DFT results

| formula | system | functional | minimum F atomic spin population (Hirshfeld) | maximum Hirshfeld spin population ρ_s(F) |
|---|---|---|---|---|
| gaseous WH2F4⁻ | doublet, anion of: tetrafluorodihydridotungsten | ωB97X-D3(BJ) | 0.00 | 0.08 |
| gaseous MoOF4⁺ | doublet, cation of: tetrafluorooxomolybdenum | ωB97X-D3(BJ) | 0.00 | 0.99 |
| gaseous CHF2CH2 | name: 2,2-difluoroethyl radical | ωB97X-D3(BJ) | 0.01 | 0.05 |
| gaseous NHF2⁻ | doublet, in loosely held pieces, anion of: difluoroamine | ωB97X-D3(BJ) | 0.00 | 0.11 |
| gaseous Mo(iPr)F5⁻ | doublet, anion of: pentafluoro(isopropyl)molybdenum | ωB97X-D3(BJ) | -0.01 | 0.06 |
| gaseous ReOF3⁻ | doublet, anion of: trifluorooxorhenium | ωB97X-D3(BJ) | 0.00 | 0.08 |
| gaseous SOF4⁺ | doublet, cation of: thionyl tetrafluoride | ωB97X-D3(BJ) | 0.00 | 0.07 |
| gaseous IrHF3 | name: trifluorohydridoiridium | ωB97X-D3(BJ) | 0.05 | 0.10 |
| gaseous IrHF3⁻ | triplet, anion of: trifluorohydridoiridium | ωB97X-D3(BJ) | 0.05 | 0.16 |